Calculated properties

Crystal & Space group & Case & Theory & Remark & Work function [eV] & experiment \\
\hline
BaMn2As2 & I4/mmm & (101) surface, 7.5 Å film & DFT-PBE & not the ground state & 3.80 & - \\
FeSi-type RuSi & P213 & (001) surface, 4.7 Å film & PBE+D2 & - & 4.61 & - \\
B19 TiAu & Pmma & (110) surface, 3.6 Å film & DFT-r2SCAN & - & 3.96 & - \\
Hf$_2$VRh & P4/mmm & (110) face, 9.1 Å thin film & DFT-r2SCAN & - & 4.14 & - \\
TaSnSe4 & P2/m & sheet, 2 layers & rVV10 & - & 5.40 & - \\
Sr2PdZnSi6 & Cm & (010) surface, 4.4 Å film & DFT-PBE & - & 3.87 & - \\
PtNiSi2 & Pmn21 & (100) surface, 3.5 Å film & DFT (LDA) & - & 4.89 & - \\
CaAg & - & (001)-cut slab, roughly 14 Å in thickness, outermost Ag sites occupied by Au & DFT-r2SCAN & - & 3.01 & - \\
ordered Hf$_{0.25}$Zr$_{0.75}$ & P$\bar{6}$m2 & (11$\bar{2}$0) face, 4.8 Å thin film & DFT-PBE & - & 3.31 & - \\
1T-TiSe$_2$ & P$\bar{3}$m1 & 2D form, 2-layer slab & DFT (LDA) & doubtful & 5.54 & - \\
TiMoPt$_2$Ni$_2$ & Cm & (010) face, 8.2 Å thin film & DFT-r2SCAN & - & 4.38 & - \\
Nb3CN2 & Amm2 & (010) surface, 4.6 Å film & DFT-PBEsol & - & 4.23 & - \\
NbW$_3$ & Cmmm & (010) face, 9.0 Å thin film & DFT-PBE & - & 4.78 & - \\
Sr$_4$PdPb & Pmn2$_1$ & (100) face, 5.3 Å thin film & DFT-PBE & - & 2.28 & - \\
Si2C3 & C2/m & (001) surface, 4.2 Å film & DFT (LDA) & - & 5.17 & - \\
TiCrTe$_4$ & C2/m & 2D form, 2-layer slab & rev-vdW-DF2 & - & 5.13 & - \\
WMoC & P3m1 & (11-20) surface, 7.6 Å film & DFT-PBEsol & - & 4.22 & - \\
B27 TiSi & - & (001) face, 9.9 Å thin film & DFT (LDA) & - & 4.31 & - \\
CsCl-type SiCo & Pm-3m & (110) surface, 5.9 Å film & DFT-r2SCAN & doubtful & 4.91 & SiCo (P213): work function 4.87 eV (polycrystal) \\
FeSi-type MnSi & - & (001) face, 9.0 Å thin film & DFT-PBE & - & 4.26 & - \\
TiGeSi & C2/c & (001) face, 4.4 Å thin film & DFT-PBEsol & - & 3.97 & - \\
Mo & - & (001)-cut slab, roughly 8 Å in thickness, outermost Mo sites occupied by Ag & MS2 & - & 4.50 & - \\
monoclinic NiP$_2$ & - & (001) face, 14.5 Å thin film & LAK & - & 5.08 & - \\
Ti2SiGe & C2/m & (100) surface, 4.3 Å film & DFT-PBEsol & - & 3.73 & - \\